The complex formed by a magnesium-for-gallium substitution and a tin-for-gallium substitution ($\mathrm{Mg_{Ga}}$–$\mathrm{Sn_{Ga}}$) in beta-Ga$_{2}$O$_{3}$ (charge 0, on the Ga site with 6 O at 1.94 to 2.07 Å, atom: Mg with 6 O at 1.99 to 2.17 Å, part of the defect) was studied in DFT (r2SCAN), where its Mg Bader charge q (ground state) equals 1.69 e.

Within DFT (r2SCAN), an additional magnesium atom in the amorphous Nb$_{2}$O$_{5}$ matrix (charge state +2, ground-state site in each structural model, averaged over models) (remark: a learned potential made the glass) is found to have a Bader partial charge of magnesium of 1.78 e and a net spin magnetization of 0.0 μB.

Within r2SCAN on r2SCAN+rVV10 geometries, a surface Mg atom (bonded to 5 O, and to O of the adsorbate; level with the adsorbate-free surface's top heavy atom; one of 3 alike) beside intact adsorbed Mo(CO)6 on clean (100)-oriented MgO surface (surface coverage 0.71 nm⁻²) (remark: a bond of the surface opens) is found to have a ground-state QTAIM charge of Mg of 1.69 e, an atoms-in-molecules (AIM) charge on Mg with the core vacancy present and its charge counted of 2.29 e and a peak-to-peak variation of the initial-state magnesium 2p3/2 shift among like atoms of 0.06 eV.